Simulation summary

MS1 gives Ga4B3As7 [R3m] (remark: doubtful: it includes the strain energy of another functional's geometry) an E_f of -0.04 eV atom⁻¹.
HSE predicts that NaAc2FeSe6 [Fm-3m] (remark: doubtful: it includes the strain energy of another functional's geometry) has an E_f of -1.13 eV atom⁻¹.
r²SCAN gives CsNa2P [R3m] an E_f of -0.39 eV atom⁻¹.
GGA-PBEsol gives In7Te [Fm-3m] an E_f of -0.02 eV atom⁻¹.